According to HSE06, the Mg_Si defect in β-moly disilicide (P6₂22, hexagonal) (1 of 18 replaced) has a computed max. energy gap near E_F of 0.223 eV.
At the optB88-vdW level, a 2D form of Hf₃PtS₈ (P2/m, monoclinic) (2L) shows an E_vac − E_VBM of 6.6 eV.
At the LDA level, the As_S defect in a sheet of niobium(IV) sulfide (1 of 24 replaced) (remark: doubtful) shows a workfunction of 5.6 eV.
At the HSE06 level, Na2C2PN (Pmm2) shows a computed band gap E_g of 3.7 eV.
According to HSE06, the (10-10) face of La₂Rh₃Zn (P6₃/mmc, hexagonal) (thickness t = 9.6 Å) has an average DOS within approximately ±0.2 eV of the Fermi level of 0.538 states/eV per atom.
According to HSE06, CaAgGa₄ (C2/m, monoclinic) has a computed band gap E_g of 0.0 eV.
At the optPBE-vdW level, the (110) face of CoNi₂Zn (P4/mmm, tetragonal) (thickness t = 7.1 Å) shows a total magnetic moment per atom of 0.6 μB/atom.
According to r2SCAN+rVV10, zinc aluminum telluride (P-42m, tetragonal) has a computed max. energy gap near E_F of 1.973 eV and a computed ε(lowest unoccupied) − ε(highest occupied) of 1.973 eV.
According to v2-sregTM, the neutral V_N defect (next to 3 Y and 3 Zr) in Y₅Zr₃N₈ (R-3m, rhombohedral) (32 atoms/cell) has an average DOS within approximately ±0.4 eV of the Fermi level of 0.240 states/eV per atom.
At the GAM level, the (110) surface of LaTaO4 (Cmc21) (3.8 Å film) shows a CBM depth below vacuum of 2.3 eV.
At the PBEsol level, the neutral V_Zr defect in Mg₃Zr (P4/mmm, tetragonal) (48 atoms/cell) shows an average DOS within approximately ±0.4 eV of the Fermi level of 0.652 states/eV per atom.
At the MVS level, Pb₃SnS₂Se₂ (P-1, triclinic) shows a computed max. energy gap near E_F of 0.254 eV and a computed ε(lowest unoccupied) − ε(highest occupied) of 0.254 eV.
At the r²SCAN level, RuPdGa₂ (P4/mmm, tetragonal) shows a lattice constant a of 3.057 angstrom, a lattice parameter c of 5.958 angstrom, a density of 10.34 g cm⁻³, an average nearest-neighbour interatomic distance of 2.602 angstrom and a minimum interatomic distance of 2.577 angstrom.
At the HSE06 level, the (11-20) surface of ZrNiAuAl (P-3m1) (10.6 Å film) (remark: doubtful: it includes the strain energy of another functional's geometry) shows an E_surf of 1.8 J m⁻².
At the MACE-MPA-0 (machine-learned potential) level, a neutral N interstitial in Ni3InSn5 (P6/mmm) (27-atom cell, from the pure elements) shows an E_form of 1.6 eV.
At the HSE06 level, the Li_Na defect in juangodoyite Na₂CuC₂O₆ (1 of 8 replaced) shows a computed ε(lowest unoccupied) − ε(highest occupied) of 3.727 eV, a net magnetic moment of the simulation cell (spin only) of 4 μB and a max. atomic spin moment m_s of 0.747 μB.